First-principles data

When an isolated pair of neutral Tc and Cd atoms (lowest electronic state found, spin-unrestricted) is calculated with scalar-relativistic LDA (remark: unlike r2SCAN's), the net number of unpaired spins at a separation of 0.8 Å is 1, the net number of unpaired spins at a separation of 1.3 Å is 1, the net number of unpaired spins at a separation of 1.6 Å is 1 and the net number of unpaired spins at a separation of 2.2 Å is 3.

When a Ga atom (bonded to 4 O; 3.76 Å from the defect) at an O vacancy (charge +2; the missing O was bonded to 1 Ga and 3 Zn; nearest metals Zn at 2.1 Å, Zn at 2.4 Å, Ga at 2.5 Å, Ga at 2.9 Å and Zn at 3.2 Å) in amorphous In-Ga-Zn-O (In:Ga:Zn = 1:3:6) is calculated with LAK on r2SCAN geometries (remark: such values missed their lab check; a learned potential made the glass; the structure isn't a minimum in HSE06; includes a lasting rearrangement of the glass; the sign means little, as η is near 1), the nuclear quadrupole coupling constant C_Q of ⁷¹Ga is 19.7 MHz.

When Co single atom + V_Se(top) in free-standing 1H-WSe₂ monolayer is calculated with RPBE on r2SCAN+rVV10 geometries (remark: the same calculation in r2SCAN+rVV10 missed its lab check), the E_ads at the most favorable site, referenced to the isolated atom, positive for binding is 3.19 eV, the transition-state energy relative to the isolated atom, for passage through the sheet is -0.51 eV, the energy of the lowest-energy site referenced to the adatom on the pristine sheet is -1.89 eV and the transition-state energy for passing through the sheet, relative to an adatom on the pristine sheet is 0.79 eV.

We ran ωB97M-V//ωB97X-D3(BJ) on gaseous FeI(CO)3 (name: tricarbonyliodoiron) (remark: not checked against measurements; a ground state's spin is unsure; probably a little low, as the bonds to iodine come out too short) and found that its anion VDE is 3.07 eV.

We ran RPBE on r2SCAN geometries on tin substituting for copper in CuAl₂ (copper dialuminide) (space group No. 140) (chemical potentials bounded by the elemental phases or spontaneous vacancy formation, competing compounds not considered) (remark: not checked against measurements) and found that its E_sol(Sn), Cu-rich, μ_Sn = E_bulk(Sn) is 1.87 eV and its E_sol(Sn), Al-rich, μ_Sn = E_bulk(Sn) is 1.41 eV.

When AlMe2Cl adsorbed on GaAs(100)-(2×2), ending in As dimers with one H each (associative (non-dissociative) adsorption at 0.78 nm⁻²) is calculated with ωB97M-V//r2SCAN+rVV10 (remark: not checked against measurements), the adsorption energy referenced to ½ [Me2AlCl]2 is -0.51 eV.

We ran HSE06 on zinc substituting for silicon in sinoite (disilicon dinitride oxide) (charge -1, spin 1/2, about C1 symmetry, nucleus: Zn with 1 O at 1.85 Å and 3 N at 1.91 to 2.03 Å, part of the defect, 2.03 Å from the atom with the most spin) (remark: the isotropic part lacks core polarization) and found that its principal component of A(⁶⁷Zn) with the smallest absolute value is -11.1 MHz, its middle ⁶⁷Zn A-tensor principal value (ordered by magnitude) is -13.3 MHz and its largest-magnitude principal value of the ⁶⁷Zn hyperfine tensor is -21.4 MHz.

When Co on Hf's site in monoclinic HfO2 (space group P21/c) (net spin 5 μB at charge 0 and 4 μB at charge -1) is calculated with HISS + one-dimensional multiphonon theory with HSE06 coupling (remark: the same atoms are lower as another defect; the host also self-traps holes; near or past the s-wave limit, so it only shows fast capture; such values missed their lab check badly, and real capture can be far faster), the direct NMP hole capture cross section, 300 K, charge state -1 is 9e-13 cm².

We ran r²SCAN on a Ga atom (bonded to 5 O; to 4 O without the defect; 3.64 Å from the defect) at an O vacancy (charge 0; the missing O was bonded to 2 In and 1 Ga; nearest metals Ga at 1.6 Å, In at 1.7 Å, In at 2.2 Å, Zn at 2.7 Å and Ga at 2.7 Å) in amorphous In-Ga-Zn-O (In:Ga:Zn = 1:3:2) (remark: not checked against measurements; a learned potential made the glass; with the core hole its sign may differ) and found that its Ga 1s binding energy shift without final-state effects, relative to the Ga average in the defect-free film is 0.36 eV and its Ga 1s BE shift (initial state only, same atom, defective minus pristine) is 0.14 eV.

We ran harmonic transition-state theory on optB88-vdW//rev-vdW-DF2 on the reaction Ir(CH2CHCHCH2)(Cp)* → Ir(cyclo[CCHCHCHCH])(CH2CHCHCH2)* + H* on Ir(111) (remark: the same calculation in rev-vdW-DF2 missed its lab check on barriers) and found that its log10 of the forward rate coefficient in s⁻¹ at 200 °C is 8.8, its log10 of the forward rate coefficient in s⁻¹ at 300 °C is 9.7, its log10 of the forward rate coefficient in s⁻¹ at 400 °C is 10.3, its log10 of the backward rate constant in site⁻¹ s⁻¹ at 300 °C and unit coverages is -15.8 and its log10 of the reactive sticking coefficient at 300 °C is -0.1.

We ran PBE0-D3(BJ)//ωB97X-D3(BJ) on O⁻ production by DEA to gas-phase GeO(OH) with Ge(OH) as the neutral fragment (remark: not checked against measurements) and found that its thermochemical threshold Eth(0 K) is 2.70 eV.

When the gas-phase dissociative electron attachment e⁻ + AlH2(OiPr) → AlH(OiPr) + H⁻ is calculated with CCSD(T)//ωB97X-D3(BJ) (remark: not checked against measurements), the thermochemical threshold Eth(0 K) is 2.88 eV.